| formula | symmetry | functional | Heyd–Scuseria–Ernzerhof (HSE06) energy gap Eg [eV] |
|---|---|---|---|
| Li₄Fe₃VO₈ | R3̄m | DFT-HSE06 | 1.50 |